WC predicts that hexagonal SnBiPd2 in P-6m2 has a near-Fermi-level density of states (DOS, window half-width ≈ 0.4 eV) of 0.468 states/eV per atom.